First-principles data

| compound | space group | case | theory | remark | τ_true at shear strain γ = 10.5% [GPa] | τ_true at shear strain γ = 14% [GPa] | τ_true at shear strain γ = 17.5% [GPa] | τ_true at shear strain γ = 21% [GPa] | τ_true at shear strain γ = 24.5% [GPa] | τ_true at shear strain γ = 28% [GPa] |
|---|---|---|---|---|---|---|---|---|---|---|
| cubic platinum dialuminide | Fm-3m, #225 | fluorite structure, P = 8 GPa, (001)[110] shear, remaining stress components relaxed, shear stress and strain measured from the hydrostatically compressed reference | RPBE | past the first instability in r2SCAN | 4.21 | 5.17 | 5.48 | 5.70 | 5.86 | 5.75 |